Calculated properties

formula & symmetry & system & theory & remark & result \\
\hline
hexagonal boron nitride & - & interstitial O atom, with the pure elements as reservoirs & hybrid DFT (HSE06) & a lower state may be missing; not checked against measurements & formation energy ΔE$_{f}$ with the Fermi level at the center of the bandgap 1.63 eV; thermodynamically stable charge state at E$_{F}$ = E$_{VBM}$ + E$_{g}$/2 -2 e; defect formation energy at the valence band maximum (q = 0) 1.87 eV; defect formation energy at the valence band maximum (q = -1) 4.46 eV; defect formation energy at the valence band maximum (q = -2) 7.14 eV \\
tetragonal perovskite barium titanium oxide & - & substitutional Sn impurity at the Ba site, with the pure elements as reservoirs & r²SCAN with HSE06 band edges & the perfect host is probably unstable at 0 K; not checked against measurements & formation energy ΔE$_{f}$ with the Fermi level at the center of the bandgap 4.70 eV; thermodynamically stable charge state at E$_{F}$ = E$_{VBM}$ + E$_{g}$/2 1 e \\
rhombohedral germanium monotelluride & - & interstitial Pt atom, with the pure elements as reservoirs & rev-vdW-DF2 with HSE06 band edges & a lower state may be missing; not checked against measurements & formation energy ΔE$_{f}$ with the Fermi level at the center of the bandgap 0.74 eV; thermodynamically stable charge state at E$_{F}$ = E$_{VBM}$ + E$_{g}$/2 0.00 e \\
rutile titania & - & substitutional W impurity at the Ti site, with the pure elements as reservoirs & hybrid DFT (HSE06) & a hybrid suits this metal reservoir poorly; not checked against measurements & formation energy ΔE$_{f}$ with the Fermi level at the center of the bandgap 1.54 eV; thermodynamically stable charge state at E$_{F}$ = E$_{VBM}$ + E$_{g}$/2 2 e; defect formation energy at the valence band maximum (q = +2) -1.86 eV; defect formation energy at the valence band maximum (q = +1) 1.13 eV; defect formation energy at the valence band maximum (q = 0) 4.36 eV \\
HfZrO$_{4}$ (HZO) & No. 2 & substitutional Y impurity at the Hf site, an ordered alloy, with the pure elements as reservoirs & r²SCAN with HSE06 band edges & not checked against measurements & formation energy ΔE$_{f}$ with the Fermi level at the center of the bandgap 0.96 eV; thermodynamically stable charge state at E$_{F}$ = E$_{VBM}$ + E$_{g}$/2 -1 e \\
GeSi$_{3}$ & No. 115 & substitutional Cd impurity at the Si site, an ordered alloy, on the 2g site with 2 Si + 2 Ge neighbours at a mean 2.38 Å, with the pure elements as reservoirs & hybrid DFT (HSE06) & not checked against measurements & formation energy ΔE$_{f}$ with the Fermi level at the center of the bandgap 2.47 eV; thermodynamically stable charge state at E$_{F}$ = E$_{VBM}$ + E$_{g}$/2 -1 e; defect formation energy at the valence band maximum (q = 0) 2.55 eV; defect formation energy at the valence band maximum (q = -1) 2.94 eV; defect formation energy at the valence band maximum (q = -2) 3.67 eV \\
Si$_{2}$CN$_{4}$ (silicon carbodiimide nitride) & No. 41 & interstitial Mg atom, with the pure elements as reservoirs & rev-vdW-DF2 with HSE06 band edges & a lower state may be missing; not checked against measurements & formation energy ΔE$_{f}$ with the Fermi level at the center of the bandgap 0.77 eV; thermodynamically stable charge state at E$_{F}$ = E$_{VBM}$ + E$_{g}$/2 2 e \\
beta-Ga2O3 & C2/m & Mo on Ga's site, on the 4i site with 4 O neighbours at a mean 1.85 Å, with the pure elements as reservoirs & hybrid DFT (HSE06) & a hybrid suits this metal reservoir poorly; not checked against measurements & formation energy ΔE$_{f}$ with the Fermi level at the center of the bandgap 0.54 eV; thermodynamically stable charge state at E$_{F}$ = E$_{VBM}$ + E$_{g}$/2 2 e; defect formation energy at the valence band maximum (q = +3) -5.38 eV; defect formation energy at the valence band maximum (q = +2) -3.68 eV; defect formation energy at the valence band maximum (q = +1) -1.00 eV \\
WO$_{3}$ (tungstic oxide) & No. 14 & substitutional In impurity at the W site, with the pure elements as reservoirs & rev-vdW-DF2 with HSE06 band edges & not checked against measurements & formation energy ΔE$_{f}$ with the Fermi level at the center of the bandgap 7.41 eV; thermodynamically stable charge state at E$_{F}$ = E$_{VBM}$ + E$_{g}$/2 -3 e \\
rutile magnesium fluoride & No. 136 & interstitial P atom, with the pure elements as reservoirs & hybrid DFT (HSE06) & a lower state may be missing; not checked against measurements & formation energy ΔE$_{f}$ with the Fermi level at the center of the bandgap 6.32 eV; thermodynamically stable charge state at E$_{F}$ = E$_{VBM}$ + E$_{g}$/2 1 e; defect formation energy at the valence band maximum (q = +3) -7.03 eV; defect formation energy at the valence band maximum (q = +2) -3.04 eV; defect formation energy at the valence band maximum (q = +1) 1.58 eV; defect formation energy at the valence band maximum (q = 0) 7.58 eV \\
zincite (zinc(II) oxide) & - & substitutional Al impurity at the Zn site, with the pure elements as reservoirs & hybrid DFT (HSE06) & not checked against measurements & formation energy ΔE$_{f}$ with the Fermi level at the center of the bandgap -4.58 eV; thermodynamically stable charge state at E$_{F}$ = E$_{VBM}$ + E$_{g}$/2 1 e; defect formation energy at the valence band maximum (q = +1) -5.86 eV \\
zincblende GeSi & - & substitutional Ru impurity at the Si site, with the pure elements as reservoirs & rev-vdW-DF2 with HSE06 band edges & not checked against measurements & formation energy ΔE$_{f}$ with the Fermi level at the center of the bandgap 1.47 eV; thermodynamically stable charge state at E$_{F}$ = E$_{VBM}$ + E$_{g}$/2 0.00 e \\
trigonal yttrium oxyfluoride & - & substitutional Mg impurity at the Y site, with the pure elements as reservoirs & r²SCAN with HSE06 band edges & not checked against measurements & formation energy ΔE$_{f}$ with the Fermi level at the center of the bandgap 3.98 eV; thermodynamically stable charge state at E$_{F}$ = E$_{VBM}$ + E$_{g}$/2 -1 e \\
3C-SiC & F-43m & Sc on C's site, with the pure elements as reservoirs & hybrid DFT (HSE06) & a hybrid suits this metal reservoir poorly; not checked against measurements & formation energy ΔE$_{f}$ with the Fermi level at the center of the bandgap 7.37 eV; thermodynamically stable charge state at E$_{F}$ = E$_{VBM}$ + E$_{g}$/2 1 e; defect formation energy at the valence band maximum (q = +4) 4.50 eV; defect formation energy at the valence band maximum (q = +3) 4.60 eV; defect formation energy at the valence band maximum (q = +2) 5.26 eV; defect formation energy at the valence band maximum (q = +1) 6.25 eV \\
magnesium aluminum oxide spinel & No. 227 & substitutional Na impurity at the Al site, with the pure elements as reservoirs & r²SCAN with HSE06 band edges & not converged with the cell's size; not checked against measurements & formation energy ΔE$_{f}$ with the Fermi level at the center of the bandgap 5.72 eV; thermodynamically stable charge state at E$_{F}$ = E$_{VBM}$ + E$_{g}$/2 -2 e \\
InAl7N8 & Cm & B on In's site, an ordered alloy, with the pure elements as reservoirs & r²SCAN with HSE06 band edges & not checked against measurements & formation energy ΔE$_{f}$ with the Fermi level at the center of the bandgap -1.30 eV; thermodynamically stable charge state at E$_{F}$ = E$_{VBM}$ + E$_{g}$/2 0.00 e \\
α-aluminium oxide & - & substitutional Sn impurity at the Al site, with the pure elements as reservoirs & rev-vdW-DF2 with HSE06 band edges & not checked against measurements & formation energy ΔE$_{f}$ with the Fermi level at the center of the bandgap 5.99 eV; thermodynamically stable charge state at E$_{F}$ = E$_{VBM}$ + E$_{g}$/2 1 e \\
alpha-silicon nitride & - & substitutional Be impurity at the Si site, on the 6c site with 4 N neighbours at a mean 1.73 Å, with the pure elements as reservoirs & hybrid DFT (HSE06) & not checked against measurements & formation energy ΔE$_{f}$ with the Fermi level at the center of the bandgap 0.76 eV; thermodynamically stable charge state at E$_{F}$ = E$_{VBM}$ + E$_{g}$/2 -2 e; defect formation energy at the valence band maximum (q = 0) 4.50 eV; defect formation energy at the valence band maximum (q = -1) 5.27 eV; defect formation energy at the valence band maximum (q = -2) 6.89 eV \\
cubic zinc(II) selenide & - & interstitial P atom, with the pure elements as reservoirs & hybrid DFT (HSE06) & a lower state may be missing; not checked against measurements & formation energy ΔE$_{f}$ with the Fermi level at the center of the bandgap 3.59 eV; thermodynamically stable charge state at E$_{F}$ = E$_{VBM}$ + E$_{g}$/2 1 e; defect formation energy at the valence band maximum (q = +3) 1.88 eV; defect formation energy at the valence band maximum (q = +1) 2.38 eV; defect formation energy at the valence band maximum (q = 0) 3.72 eV; defect formation energy at the valence band maximum (q = -1) 5.21 eV \\
diamond-cubic Ge & Fd-3m & Cu on Ge's site, with the pure elements as reservoirs & r²SCAN with HSE06 band edges & an unsure finite-size correction; not checked against measurements & formation energy ΔE$_{f}$ with the Fermi level at the center of the bandgap 1.47 eV; thermodynamically stable charge state at E$_{F}$ = E$_{VBM}$ + E$_{g}$/2 -2 e \\
ferroelectric orthorhombic zirconium oxide & - & interstitial Li atom, with the pure elements as reservoirs & r²SCAN with HSE06 band edges & a lower state may be missing; not checked against measurements & formation energy ΔE$_{f}$ with the Fermi level at the center of the bandgap -0.68 eV; thermodynamically stable charge state at E$_{F}$ = E$_{VBM}$ + E$_{g}$/2 1 e \\
PbZrO3 & Pbam & Mg on Zr's site, with the pure elements as reservoirs & rev-vdW-DF2 with HSE06 band edges & not checked against measurements & formation energy ΔE$_{f}$ with the Fermi level at the center of the bandgap 3.42 eV; thermodynamically stable charge state at E$_{F}$ = E$_{VBM}$ + E$_{g}$/2 -2 e \\
2H-MoS2 & P63/mmc & interstitial Mg, with the pure elements as reservoirs & hybrid DFT (HSE06) & a lower state may be missing; not checked against measurements & formation energy ΔE$_{f}$ with the Fermi level at the center of the bandgap 0.03 eV; thermodynamically stable charge state at E$_{F}$ = E$_{VBM}$ + E$_{g}$/2 2 e; defect formation energy at the valence band maximum (q = +2) -1.42 eV; defect formation energy at the valence band maximum (q = +1) -0.37 eV; defect formation energy at the valence band maximum (q = 0) 0.83 eV \\
trigonal LN & - & substitutional N impurity at the O site, with the pure elements as reservoirs & rev-vdW-DF2 with HSE06 band edges & not checked against measurements & formation energy ΔE$_{f}$ with the Fermi level at the center of the bandgap 4.76 eV; thermodynamically stable charge state at E$_{F}$ = E$_{VBM}$ + E$_{g}$/2 -1 e \\